According to DFT-LDA, a sheet of WNbTe4 (remark: doubtful: the average over energy may be far from the value at the Fermi level itself, and can even change the other way) has a D(E) averaged from about 0.2 eV below to about 0.2 eV above E_F of 0.693 states/eV per atom.

Experiment gives TlI (Cmcm) a band gap of 2.8 eV. At the HSE06@PBE level, cubic TlI shows a calculated bandgap energy of 2.39 eV.